Computed values

We ran PBEsol on rhombohedral calcium gold nitride (Ca2AuN) in R3m and found that its min. optical phonon freq. at Γ (imag. as negative) is 78.97 1/cm.

We ran PBEsol on InGaCdO$_4$ in #160 (at the lattice parameters of InGaZnO$_4$) and found that its min. optical phonon freq. at Γ (imag. as negative) is 49.36 1/cm.

We ran r2SCAN on MgCd$_5$Se$_6$ in #21 and found that its min. optical phonon freq. at Γ (imag. as negative) is 41.98 1/cm, its average ε$_∞$ is 6.004 and its directionally averaged long-wavelength refractive index is 2.450.

We ran PBEsol on Pd$_2$NiSn$_4$ in #166 and found that its min. optical phonon freq. at Γ (imag. as negative) is 68.08 1/cm.

We ran r2SCAN on Y$_2$CoPtB in #123 (+1.5% biaxial strain parallel to (110)) and found that its min. optical phonon freq. at Γ (imag. as negative) is -25.08 1/cm.

We ran PET-OMAD-S+D3(BJ) (machine-learned potential) on ordered AsSbS$_{1.5}$Se$_{1.5}$ in #160 and found that its min. optical phonon freq. at Γ (imag. as negative) is 28.10 1/cm.

When Cu$_2$O in #224 (+1.5% [110]/[001] shear strain) is calculated with LDA, the min. optical phonon freq. at Γ (imag. as negative) is 44.95 1/cm.

When Na$_3$TaSe$_2$Po$_2$ in #42 is calculated with PET-MAD-S 1.6 (machine-learned potential), the min. optical phonon freq. at Γ (imag. as negative) is 48.08 1/cm.

We ran PBEsol on La$_4$Ag$_2$O in #139 and found that its min. optical phonon freq. at Γ (imag. as negative) is 54.86 1/cm.

When CaMgYWO$_6$ in #8 is calculated with SevenNet-0 (machine-learned potential), the min. optical phonon freq. at Γ (imag. as negative) is 87.89 1/cm.

When AuSbO$_4$ in #82 is calculated with MACE-MPA-0 (machine-learned potential) (remark: doubtful: it relaxed to a cell whose proportions differ from the given one's by over 8%), the min. optical phonon freq. at Γ (imag. as negative) is 138.1 1/cm.

When VWB4 in Immm is calculated with r2SCAN, the min. optical phonon freq. at Γ (imag. as negative) is -48.24 1/cm.

We ran r2SCAN on Cu$_4$Ni$_2$Sn$_3$Sb$_3$ in #155 (+2% biaxial strain parallel to (11$\bar{2}$0)) and found that its min. optical phonon freq. at Γ (imag. as negative) is 75.00 1/cm.

We ran r2SCAN on Mn$_2$RuSi in #216 (remark: doubtful: the run may have ended in a false, metastable or unconverged electronic or spin state) and found that its min. optical phonon freq. at Γ (imag. as negative) is 179.7 1/cm.

We ran PBEsol on Lu$_2$GeMoO$_8$ in #82 and found that its min. optical phonon freq. at Γ (imag. as negative) is 93.07 1/cm, its average ε$_∞$ is 5.045, its directionally averaged long-wavelength refractive index is 2.246 and its refractive index difference n$_e$ − n$_o$ is -0.105.

When HfTi$_2$N$_2$ in #71 (under 2.5 GPa) is calculated with r2SCAN, the min. optical phonon freq. at Γ (imag. as negative) is 154.7 1/cm.

When ordered ZnS$_{0.5}$Se$_{0.5}$ in #186 is calculated with PBEsol, the min. optical phonon freq. at Γ (imag. as negative) is 44.10 1/cm, the Tr(κ$_L$)/3 at room temperature is 15.58 W/mK, the in-plane (⊥ c) lattice thermal conductivity at room temperature is 16.11 W/mK, the lattice thermal conductivity κ$_L$ along c at room temperature is 14.53 W/mK and the average lattice thermal conductivity of the isotopically pure crystal at room temperature is 16.29 W/mK.

When tetragonal WO$_3$ in #130 (+1.5% [110] uniaxial strain) is calculated with PBEsol, the min. optical phonon freq. at Γ (imag. as negative) is -195.6 1/cm.

When TaSi$_2$C$_3$ in #156 is calculated with PBEsol, the min. optical phonon freq. at Γ (imag. as negative) is 83.66 1/cm.

We ran PBEsol on HfSiO$_4$ in #216 and found that its min. optical phonon freq. at Γ (imag. as negative) is 47.23 1/cm.

When RbClF$_6$ in #166 (at the lattice parameters of RbBrF$_6$) is calculated with r2SCAN+D3(BJ)-ATM, the min. optical phonon freq. at Γ (imag. as negative) is -33.47 1/cm, the average ε$_∞$ is 2.343, the directionally averaged long-wavelength refractive index is 1.531 and the refractive index difference n$_e$ − n$_o$ is 0.030.

When Ca$_2$Pd$_3$Sb in #166 is calculated with MACE-MPA-0 (machine-learned potential), the min. optical phonon freq. at Γ (imag. as negative) is 61.87 1/cm.

When ordered In$_{0.2}$Ga$_{0.8}$P$_{0.4}$As$_{0.6}$ in #160 (under 2 GPa) is calculated with PET-OMAD-S (machine-learned potential), the min. optical phonon freq. at Γ (imag. as negative) is 37.27 1/cm.

When SnTeS$_4$ in #10 is calculated with optB88-vdW, the min. optical phonon freq. at Γ (imag. as negative) is 64.10 1/cm.